At the PBEsol level, BaPRuZn [No. 129] (remark: without LO-TO splitting) shows a highest Γ-point phonon frequency of 381 cm⁻¹.
According to PBEsol, ordered In0.8Ga0.2P [No. 119] (remark: without LO-TO splitting) has a highest Γ-point phonon frequency of 342 cm⁻¹.
At the SevenNet-l3i5+D3(BJ) (machine-learned potential) level, AgF6K [No. 166] (remark: without LO-TO splitting) shows a highest Γ-point phonon frequency of 562 cm⁻¹.
According to PBEsol, CuSbTe [Pnma] (remark: without LO-TO splitting) has a highest Γ-point phonon frequency of 201 cm⁻¹.
At the PET-OMat-S (machine-learned potential) level, C2Mo2V [No. 166] (remark: without LO-TO splitting) shows a highest Γ-point phonon frequency of 656 cm⁻¹.
According to PET-OMat-S (machine-learned potential), CuHgInTe3 [Cm] (remark: without LO-TO splitting) has a highest Γ-point phonon frequency of 164 cm⁻¹.
At the PET-OMAD-S (machine-learned potential) level, ordered GaP0.4Sb0.6 [No. 44] (remark: without LO-TO splitting) shows a highest Γ-point phonon frequency of 345 cm⁻¹.
According to PBEsol, CTaZr [No. 12] (remark: without LO-TO splitting) has a highest Γ-point phonon frequency of 637 cm⁻¹.
According to r2SCAN, In2GaSb3 [C2/m] (remark: doubtful: it relaxed to a cell whose proportions differ from the given one's by over 8%; without LO-TO splitting) has a highest Γ-point phonon frequency of 157 cm⁻¹.
At the rVV10 level, NbWS3Se [P21/m] (remark: without LO-TO splitting) shows a highest Γ-point phonon frequency of 379 cm⁻¹.
According to PBEsol, In2Ga2AlN5 [C2] (remark: without LO-TO splitting) has a highest Γ-point phonon frequency of 673 cm⁻¹.
At the PBEsol level, AgLaO [No. 129] (remark: without LO-TO splitting) shows a highest Γ-point phonon frequency of 441 cm⁻¹.
According to SevenNet-l3i5+D3(BJ) (machine-learned potential), GeInS3 [No. 162] (remark: without LO-TO splitting) has a highest Γ-point phonon frequency of 369 cm⁻¹.
At the PBEsol level, HfTiS4 [P21] (remark: without LO-TO splitting) shows a highest Γ-point phonon frequency of 405 cm⁻¹.
At the PBEsol level, TiNbGe [I4/mmm] (remark: without LO-TO splitting) shows a highest Γ-point phonon frequency of 310 cm⁻¹.
According to PBEsol+SOC, Cl2FrK [No. 166] (remark: without LO-TO splitting) has a highest Γ-point phonon frequency of 143 cm⁻¹.